First-principles data

Task: estimate the r²SCAN-D4/SMD//B3LYP-D4 result for the cleavage of the Mo–O bond by aqueous F⁻ in the MoO2(OH)-OMoO2OH cluster model of MoO3 (explicit solvation by 3 further H2O, 1 mol dm⁻³ etchant, mechanism in which the metal first coordinates the new ligand) (remark: this method missed its lab check; includes the metal's uptake of water; the metal may hold too few waters; forms with a further bridge, which can be much lower, were left out).
Answer: G(reactant complex) − G(separated reactants) at 25 °C -47.9 kJ/mol, ΔG_TS1 referenced to the separate reactants (Mo–F bond making and H transfer, T = 25 °C) -31.4 kJ/mol, ΔG(separated reactants → intermediate) at 25 °C, with the bond still intact and a new ligand other than water on the metal -44.6 kJ/mol and product-complex free energy at 25 °C, referenced to the free reactants -36.9 kJ/mol